Simulation summary

formula & space group & method & G-modulus [GPa] & Young modulus [GPa] \\
\hline
Sm3Si6N11 & P4bm & r²SCAN & 107 & 262 \\
IrCr7Nd8O24 & P-1 & r2SCAN+U & 89 & 231 \\
CaLa4N4 & I4/m & r²SCAN & 49 & 123 \\
In2K3Te4 & Pnnm & r²SCAN & 9 & 24 \\
Rb2In2B2P4O16(OH)2 & P-1 & r²SCAN & 32 & 82 \\
Ti4La4BaO15 & P3c1 & r²SCAN & 75 & 193 \\
Al15CrSb12As4 & R3m & r2SCAN+rVV10 & 27 & 71 \\
LiTi4N4 & I4/m & r²SCAN & 134 & 325 \\
Al3ZnZr2 & R-3m & r²SCAN & 102 & 239 \\
InEr2Se & Cmcm & r2SCAN+rVV10 & 41 & 104 \\
RbBa2Sb5 & Cmc21 & r2SCAN+rVV10 & 14 & 35 \\
Ce2Co3Ge5 & Ibam & r²SCAN & 67 & 165 \\
Sr3TeO6 & R-3 & r²SCAN & 37.4 & 99.5 \\
CsCl-type InLa & Pm-3m & GGA-PBEsol & 22 & 57 \\
ZnRhLa & Pnma & r2SCAN+rVV10 & 28 & 77 \\
Ca2SrO3 & P-3m1 & r²SCAN & 72 & 176 \\
Bi5AuSr8 & I-4 & r2SCAN+rVV10 & 18 & 46 \\
GdCoAl5 & P4/mmm & r²SCAN & 79 & 186 \\
B2 AuLu & Pm-3m & r²SCAN & 41 & 108 \\
EuTiAs2 & R-3m & r²SCAN & 50 & 124 \\
Sr2GeO4 & I4/mmm & r2SCAN+U & 81 & 201 \\
Hf2Mo2C3 & C2/m & r²SCAN & 131 & 328 \\
Fe6Ga2Al & P-3m1 & r²SCAN & 74 & 193 \\
V3Zn2O8 & P63mc & r2SCAN+U & 58 & 155 \\